Calculated properties

1. Al3Cu (Pm-3m): DFT (LDA) (remark: doubtful) energy of mixing from Cu and Al in the Fm-3m structure -34.73 meV/atom
2. Ti$_3$BPb (Pm$\bar{3}$m): DFT-PBEsol density of states within about 0.2 eV of the Fermi level 0.746 states/eV per atom, shear modulus (Hill average) 82.66 GPa, Young's modulus (Hill average) 205.4 GPa, elastic constant C11 282.5 GPa, elastic constant C12 57.92 GPa, elastic constant C44 67.22 GPa